- ScTi2B6 (space group P6/mmm): PBEsol e-ph-limited resistivity at 300 K, minimised over current direction 6.08 micro-ohm cm, ratio of the largest to the smallest principal resistivity 1.86, electron-phonon resistivity at 77 K in the Ziman approximation 0.15 micro-ohm cm, phonon-limited TCR at 300 K 0.561 % per K, Drude relaxation time at 300 K 35.9 fs, plasma frequency (PBEsol) 4.35 eV
- K4Zn2Sn12Ge9 (potassium zinc tin germanide) (space group P42/mmc), (0 0 1) facet: r2SCAN surface energy per unit area 0.7 J/m²
- InGa2N3 (indium gallium nitride) (space group Cmc21): HSE06 theoretical smallest direct band-gap energy E_g,dir 2.02 eV
- YNbN2 (yttrium niobium nitride) (space group P63/mmc): r2SCAN magnetic moment 0.0 Bohr magnetons per atom
- CrF2 (chromium fluoride) (space group Pnma): r2SCAN+U incompressibility 23 GPa
- Hg3Ta4O12 (space group R3m): r2SCAN formation energy from the elements -2.3 eV atom⁻¹
- La3Co2NbO9 (lanthanum cobalt niobium oxide) (space group P21/c): r2SCAN+U volume 13 Å³ per atom
- Mg5Al6O14 (magnesium aluminum oxide) (space group P-1), temperature: 300: Boltzmann equation in r2SCAN mean ratio of phonon line width to phonon frequency at 300 K (DFT-BTE, r2SCAN) 0.99 %, proportion of κ_L due to wave-like phonon tunnelling at 300 K (Boltzmann equation, r2SCAN) 7.59 %